Computed values

compound  symmetry  functional  largest lasting moment of a d shell in the paramagnet [μB]  largest instantaneous moment of a d shell [μB]
monoclinic Na2ScTiO4  P2/m  PBEsol+DMFT  0.910  1.330